DFT results

[PBE+D3(BJ)] VSe2 (P-3m1), +1.5% biaxial strain in the (0001) plane: density of states within about 0.4 eV of the Fermi energy = 0.648 states/eV per atom, maximum atom-resolved spin moment = 0.538 μB, strain energy = 3.153 meV/atom, mean in-plane stress (negative in compression) = 1.853 GPa
[PBE+D3(BJ)] rhombohedral LaAlO3 (R-3c) (remark: doubtful): harmonic mean of the directional hole effective masses = 1.654 m0
[optB88-vdW] PtTe (R-3m), -2.4% biaxial strain in the (10-10) plane: density of states within about 0.2 eV of the Fermi energy = 0.519 states/eV per atom, mean Fermi speed = 7.381 10⁵ m/s, strain energy = 7.713 meV/atom, mean in-plane stress (negative in compression) = -2.117 GPa
[HSE03] Ba2TiSnO6 (P4/mmm): computed band gap = 3.7 eV
[HSE06@PBE] aluminum niobate (Cmmm), +2% biaxial strain in the (001) plane: computed minimum direct band gap = 3.318 eV
[PBEsol] TaW3Si3Ge (Pmm2), -0.8% biaxial strain in the (100) plane: longest Ta bond length in the first coordination shell = 2.948 angstrom, relative change in the (100) interplanar spacing = 0.783 %
[PBE] CsCl-type ruthenium aluminide, -2.4% uniaxial strain along [110]: lowest ω_opt(Γ) (< 0 if imaginary) = 293.9 cm⁻¹
[MACE-MPA-0+D3(BJ) (machine-learned potential)] CaMgOS (Cm) (remark: doubtful: the cells may differ in a second way, such as a distortion that only some of them made, so their differences needn't come from the stated change): volume per atom = 18 Å³/atom